Computed values

## Mn2Pd9Al (P4/mmm), neutral Pd vacancy (site 3 of 4), 48-atom cell, from the pure elements
r2SCAN results
defect formation enthalpy ΔHf: 1.58 eV

## tetragonal Mg4RhCu3 intermetallic (P4/mmm, tetragonal), neutral rhodium-on-copper antisite (site 1 of 3), 32-atom simulation cell, with respect to the elemental phases
PET-MAD-S 1.6 (machine-learned potential) results
defect formation enthalpy ΔHf: -1.17 eV

## Zr5NbCN5 (P4/mmm), neutral Zr vacancy (next to 1 C and 5 N), 48-atom cell, from the pure elements
r2SCAN results
defect formation enthalpy ΔHf: 4.00 eV

## SrLu2O4 (Cmcm), neutral Lu-on-Sr antisite, 28-atom cell, from the pure elements
PET-OMat-S (machine-learned potential) results
defect formation enthalpy ΔHf: 0.18 eV

## Cd2ZnSeTe2 (I-4m2), neutral Te-on-Se antisite, 30-atom cell, from the pure elements
LDA results
remark: doubtful: it includes the strain energy of another functional's geometry
defect formation enthalpy ΔHf: 0.14 eV

## monoclinic La3Y2ScTe6 (lanthanum yttrium scandium telluride) (C2/m, monoclinic), neutral scandium-on-lanthanum antisite (site 1 of 2), 36-atom simulation cell, with respect to the elemental phases
PBEsol results
defect formation enthalpy ΔHf: 1.30 eV

## rhombohedral ordered Sn0.0625Ge0.9375 (R3m, rhombohedral), neutral vacant germanium site (site 5 of 15), Sn-rich environment, 48 atoms per supercell
SevenNet-l3i5 (machine-learned potential) results
defect formation enthalpy ΔHf: 1.58 eV

## Ge2Sb4S3Te5 (Cm), neutral Te vacancy (site 4 of 5), 42-atom cell, from the pure elements
r2SCAN+rVV10 results
defect formation enthalpy ΔHf: 1.33 eV

## monoclinic ordered YSc1.5Al0.5N3 (C2, monoclinic), neutral vacant nitrogen site (site 1 of 3), 48-atom simulation cell, with respect to the elemental phases
mBEEF results
remark: doubtful: it includes the strain energy of another functional's geometry
defect formation enthalpy ΔHf: 3.48 eV

## SnSi8C (P1), neutral Sn interstitial, 30-atom cell, from the pure elements
PBEsol results
defect formation enthalpy ΔHf: 2.03 eV

## cubic MgZr3N (magnesium zirconium nitride) (Pm-3m, cubic), neutral vacant magnesium site, 35-atom simulation cell, with respect to the elemental phases
r2SCAN+rVV10+SOC results
remark: doubtful: it includes the strain energy of another functional's geometry
defect formation enthalpy ΔHf: 3.01 eV

## orthorhombic ordered PbS0.25Se0.75 (Imm2, orthorhombic), neutral lead-on-selenium antisite (site 2 of 2), 32-atom simulation cell, with respect to the elemental phases
r2SCAN results
remark: doubtful: it includes the strain energy of another functional's geometry
defect formation enthalpy ΔHf: 3.16 eV

## tetragonal CaLa2In9 intermetallic (P4/mmm, tetragonal), neutral vacant indium site (site 2 of 4), 24-atom simulation cell, with respect to the elemental phases
r2SCAN results
defect formation enthalpy ΔHf: 1.38 eV

## cubic TaIrCo4 intermetallic (F-43m, cubic), neutral vacant iridium site, 24-atom simulation cell, with respect to the elemental phases
PET-OMat-S (machine-learned potential) results
defect formation enthalpy ΔHf: 2.88 eV

## tetragonal La4Pt intermetallic (I4/m, tetragonal), neutral carbon at an interstitial site, 25-atom simulation cell, with respect to the elemental phases
MACE-MPA-0 (machine-learned potential) results
defect formation enthalpy ΔHf: -0.25 eV

## rhombohedral ordered GeS0.5Se0.25Te0.25 (R3m, rhombohedral), neutral sulfur-on-selenium antisite, 32-atom simulation cell, with respect to the elemental phases
r2SCAN+SOC results
remark: doubtful: it includes the strain energy of another functional's geometry
defect formation enthalpy ΔHf: -0.01 eV

## rhombohedral Pt3Ag4 intermetallic (R3, rhombohedral), neutral nitrogen at an interstitial site, Ag-rich environment, 28 atoms per supercell
r2SCAN results
defect formation enthalpy ΔHf: 2.35 eV

## trigonal Nb3AlC2N2 (P3m1, trigonal), neutral vacant niobium site (next to 4 C), 32-atom simulation cell, with respect to the elemental phases
PBEsol results
defect formation enthalpy ΔHf: 3.81 eV

## La2Pd4Ge3As (P4mm), neutral La vacancy (next to 8 Ge and 8 Pd), 30-atom cell, from the pure elements
LAK results
remark: doubtful: it includes the strain energy of another functional's geometry
defect formation enthalpy ΔHf: 4.14 eV

## trigonal ordered Ba0.25Ca0.75Al2 (P3m1, trigonal), neutral calcium-on-aluminum antisite (site 2 of 4), 36-atom simulation cell, with respect to the elemental phases
r2SCAN results
defect formation enthalpy ΔHf: 0.81 eV

## orthorhombic Ba3Zn4Si4 (barium zinc silicide) (Immm, orthorhombic), neutral vacant zinc site (3-fold site), 33-atom simulation cell, with respect to the elemental phases
HSE06 results
remark: doubtful: it includes the strain energy of another functional's geometry
defect formation enthalpy ΔHf: 1.46 eV

## SiAs, neutral vacant silicon site (site 2 of 3) in a sheet, As-rich environment, 36 atoms per supercell
r2SCAN+D4 results
defect formation enthalpy ΔHf: 2.15 eV

## orthorhombic AgSn5 intermetallic (Fmmm, orthorhombic), neutral vacant silver site, Ag-rich environment, 24 atoms per supercell
BEEF-vdW results
remark: doubtful: it includes the strain energy of another functional's geometry
defect formation enthalpy ΔHf: -0.28 eV

## monoclinic HfGe2SiO8 (C2/m, monoclinic), neutral vacant oxygen site (next to 2 Ge and 1 Si), 24-atom simulation cell, with respect to the elemental phases
PBEsol results
defect formation enthalpy ΔHf: 4.14 eV